La₄SnPbO₁₀ (P2/m, no. 10), +1.5% uniaxial strain parallel to [010] by TASK -> theoretical minimum direct band gap 2.174 eV
Pb₃GeS₂Se₂ (Cmmm, no. 65) by DFT (r2SCAN) -> lattice parameter a 8.407 angstrom, b-axis lattice constant 11.95 angstrom, c 4.188 angstrom, D_calc 7.231 g/cc, ⟨dNN⟩ 2.923 angstrom